Calculated properties

Calculations on the reaction Al-O + NH3 → Al-NH2 + H-O of one molecule with one Al-O bond in glassy Al₃O₃N (mean of representative bonds, n = 3) with r2SCAN on r2SCAN+rVV10 geometries (remark: barely checked against measurements; a learned potential made the glass; probably about 0.2 eV too low, to judge by coupled cluster on molecules; the search is unsure in glasses with a metal; at some sites the attacked bond doesn't fully break; at some sites it includes a lasting rearrangement of the glass; at some sites a higher saddle may lie on the way) yield a reaction barrier measured from the free molecule and the empty glass of 3.49 eV. With harmonic transition-state theory on RPBE//rev-vdW-DF2, we obtain for the reaction Hf(NH3)Br3* → Hf(HBr)(NH2)Br2* on Hf/N-terminated HfN(100) (remark: a structure isn't fully relaxed; a bond is so stretched that an adsorbate may be little more than its pieces) a 300 °C reverse rate constant, log10(k/s⁻¹) of 8.7. With HSE06, we obtain for polar orthorhombic (Pca21) ZrO₂ with Ba on 6.25% of the cation sites and Ta on 12.5% of the cation sites (relaxed lattice parameters and positions (zero stress), one Zr₂₆Ta₄Ba₂O₆₄ SQS, no configurational averaging) (remark: not checked against measurements) a calculated bandgap energy (counting any defect levels) of 4.73 eV. Calculations on O_P-Cd_Ga in zinc-blende GaP [F4̄3m] (charge -2, atom: O with 2 Ga at 1.87 Å and 1 Cd at 2.32 Å, part of the defect) with r2SCAN ΔSCF (remark: such values missed their lab check; one k-point can split like atoms by about 0.3 eV) yield an O 1s core-level binding energy shift relative to substitutional O on the P site in charge state +1 of -2.11 eV, an initial-state O 1s binding-energy shift with respect to the O_P defect with charge +1 of -2.27 eV and an O 1s XPS shift due to final-state effects (referenced to oxygen substituting for phosphorus in the +1 charge state) of 0.16 eV. Calculations on an O atom (bonded to 2 In and 1 Ga; 3.93 Å from the defect) at interstitial H (charge +1; as a hydroxyl; nearest metals In at 2.6 Å, Zn at 2.7 Å, In at 2.7 Å, Ga at 2.7 Å and In at 3.0 Å) in amorphous In-Ga-Zn-O (In:Ga:Zn = 2:1:2) with r²SCAN (remark: such values missed their lab check; a learned potential made the glass) yield a nuclear quadrupole coupling constant C_Q of ¹⁷O of 5.53 MHz and a quadrupolar asymmetry of 0.62. Calculations on an O atom (in CO; bonded to C) of the adsorbed product of the step Ru(dmbd)(CO)3 → Ru(dmbd)(CO)2* + CO* (dmbd = 2,3-dimethylbutadiene) on p(2×2)-O/Pt(111) (0.25 ML, fcc hollow) (coverage 0.94 × 10¹⁴ cm⁻²) with r2SCAN ΔSCF on r2SCAN+rVV10 geometries (remark: not checked against measurements; the program warned about the relaxation's electronic state; the product may have lower forms) yield an O 1s CLS after adding the surface's pre-adsorption work function (ref. O bonded to C in Ru(dmbd)(CO)₃ gas) of -0.50 eV, an initial-state part of the O 1s shift (relative to O bonded to C in gaseous Ru(dmbd)(CO)3, after adding the adsorbate-free surface's work function) of 1.68 eV and a final-state (screening) part of the O 1s shift (relative to O bonded to C in gaseous Ru(dmbd)(CO)3, after adding the adsorbate-free surface's work function) of -2.18 eV. Calculations on diffusion of the interstitial H along the Σ5 (210)[001] symmetric tilt grain boundary in CsCl-type RuAl with RPBE (remark: not checked against measurements) yield a segregation energy relative to the same defect in bulk RuAl (negative = favourable) of -0.40 eV. Calculations on the reaction 2 Ni(iPr-dad)2(g) + 3/2 [AlCl3]2(g) → Ni2Al3(s) + 8 CH3CCH(g) + 8 HCN(g) + 15/2 H2(g) + 9 HCl(g) (iPr-dad: 1,4-diisopropyl-1,4-diazabutadiene) with optB88-vdW//rev-vdW-DF2 (remark: this method missed its lab check, putting depositions too far uphill) yield a ΔE_elec of reaction of 40.68 eV, a ΔG at 200 °C with each gas at 1 bar of 15.24 eV, a ΔG at 300 °C with each gas at 1 bar of 10.77 eV and a ΔG at 400 °C with each gas at 1 bar of 6.30 eV. With PBEsol on r2SCAN geometries, we obtain for an excess Zn atom in non-crystalline MgSiO₃ (averaged over the lowest-energy site in each cell) (remark: not checked against measurements; a learned potential made the glass) a (0/2+) charge transition level above the VBM of 2.63 eV. Calculations on an O atom (bonded to 2 Ga and 1 Zn; 2.79 Å from the defect) at an O vacancy holding two H (charge 0; as two H on metals; the missing O was bonded to 1 In and 3 Zn; nearest metals Zn at 1.8 Å, In at 1.9 Å, Zn at 2.0 Å, Zn at 3.2 Å and Zn at 3.2 Å) in low-density a-InGaZnO₄ model with ρ = 4.75 g·cm⁻³ with HSE06 on r2SCAN geometries (remark: such values missed their lab check; a learned potential made the glass; includes a lasting rearrangement of the glass) yield a nuclear quadrupole coupling constant C_Q of ¹⁷O of 6.01 MHz. Calculations on an O atom (bonded to 3 In and 1 Zn; 3.29 Å from the defect) at two interstitial H from a split H2 (charge 0; as one H on metal and a hydroxyl; the metals nearest to either H are Zn at 1.6 Å, Zn at 1.9 Å, Ga at 2.3 Å, Zn at 2.5 Å and In at 2.7 Å) in amorphous In-Ga-Zn oxide (In:Ga:Zn = 3:1:2) with HSE06 on r2SCAN geometries (remark: such values missed their lab check; a learned potential made the glass; includes a lasting rearrangement of the glass) yield a nuclear quadrupole coupling constant C_Q of ¹⁷O of -1.38 MHz. With binary-encounter-Bethe (BEB) theory on G0W0 levels//ωB97X-D3(BJ), we obtain for gaseous NbPhF4 (name: tetrafluoro(phenyl)niobium) (remark: not checked against measurements) a Maxwell-averaged electron ionisation rate coefficient ⟨σv⟩ at Te = 2 eV of 3.8e-16 m³/s, a Maxwell-averaged electron ionisation rate coefficient ⟨σv⟩ at Te = 3 eV of 3.3e-15 m³/s, a Maxwell-averaged electron ionisation rate coefficient ⟨σv⟩ at Te = 5 eV of 2.3e-14 m³/s and a Maxwell-averaged electron ionisation rate coefficient ⟨σv⟩ at Te = 10 eV of 1.3e-13 m³/s.